W₃TeS₅ (Cmc2₁)
functional: an optimally tuned hybrid (PBE-based)
tuned percentage of short-range HF exchange: 4.8 %
spatial spread of the Wannier orbital on which the hybrid functional is tuned: 4.44 Å²

CdAl₂Te₄ (Pmn2₁)
functional: an optimally tuned hybrid (PBE-based)
tuned percentage of short-range HF exchange: 33.0 %
spatial spread of the Wannier orbital on which the hybrid functional is tuned: 3.41 Å²